{"formula": "hexagonal La2O3", "sg": "P-3m1", "case": "N on O's site next to Si on La's site, charge +1, spin 1/2, on the O site with 6 La at a mean 2.73 Å, about Cs symmetry, nucleus: La with 6 O at 2.35 to 2.88 Å and 1 N at 2.75 Å, 2.75 Å from the atom with the most spin, mean of 2 alike", "xc": "r2SCAN on HSE06 geometries", "remark": "this charge is never the stable one; the isotropic part lacks core polarization", "¹³⁹La isotropic hyperfine coupling constant [MHz]": -18.2, "anisotropic HF constant b of ¹³⁹La (defined by A∥ = a + 2b) [MHz]": -1.67}